Computed values

Calculations on the reaction Ti* + NbCl5(g) → [1 Nb in Ti's place, with 1 Cl adsorbed]* + TiCl4(g) at a top Ti atom (originally bonded to 5 O) on bare anatase TiO2(101) (1.55 nm² cell) with RPBE//r²SCAN+rVV10 (remark: not checked against measurements) yield a reaction energy of the conversion of -0.61 eV.